{"formula": "CaSnN2", "sg": "Fdd2", "xc": "r2SCAN+rVV10", "density [g/cm^3]": 5.32, "atomisation energy per atom [eV/atom]": 4.46}
{"formula": "Be(NO3)F", "sg": "P2_12_12_1", "xc": "DFT-HSE06", "calculated band gap [eV]": 5.8}
{"formula": "K18BiP5", "sg": "Cm", "xc": "DFT-HSE06", "calculated direct band gap [eV]": 0.87}
{"formula": "Mn2Au2Te", "sg": "P4/nmm", "xc": "r2SCAN+rVV10", "E_form [eV/atom]": -0.4}
{"formula": "Mo7B2", "sg": "Cmmm", "xc": "DFT-r2SCAN", "magnetization M [μB per atom]": 0.0}
{"formula": "Fe2Rh2H", "sg": "Cmce", "case": "(010) surface", "xc": "DFT-r2SCAN", "work function [eV]": 4.7}
{"formula": "Co3ZrO5", "sg": "P2_1/c", "xc": "r2SCAN+U+rVV10", "mean atomic volume [Å3/atom]": 11}
{"formula": "CaLaNi10", "sg": "P6/mmm", "xc": "DFT-r2SCAN", "density [g/cm^3]": 7.74, "E_compound − E_competing phases [meV/atom]": -3, "atomisation energy per atom [eV/atom]": 4.54, "electronic density of states at the Fermi level N(E_F) [per eV per atom]": 0.76}
{"formula": "Cu3OsO6", "sg": "Ia-3", "xc": "r2SCAN+U", "mean atomic volume [Å3/atom]": 11}
{"formula": "Cs2AgSb", "sg": "Cmcm", "case": "(110) surface", "xc": "DFT-r2SCAN", "surface energy per unit area [J/m^2]": 0.3}
{"formula": "V2Fe4SnGe", "sg": "P4/mmm", "xc": "DFT-r2SCAN", "E_form [eV/atom]": 0.0}
{"formula": "Na4PbNiO3", "sg": "P4/mmm", "xc": "DFT-r2SCAN", "E_form [eV/atom]": -1.1}
{"formula": "RbInGeCl6", "sg": "P2_1", "xc": "DFT-r2SCAN", "magnetization M [μB per atom]": 0.0}
{"formula": "Rb2W2O3(O2)4·3H2O", "sg": "P-1", "xc": "DFT-r2SCAN", "E_form [eV/atom]": -1.4}
{"formula": "RhTi4N3", "sg": "P63/mmc", "xc": "DFT-r2SCAN", "K_0 [GPa]": 253}
{"formula": "Sc3MgH6", "sg": "R-3m", "xc": "DFT-r2SCAN", "relative mass loss Δm/m_0 for the first H2 release step [%]": 0.30}